Calculated properties

| Crystal | Space group | Theory | Volume [Å³ per atom] |
|---|---|---|---|
| YBiCu2Te4 | P2/m | r2SCAN meta-GGA | 29.0 |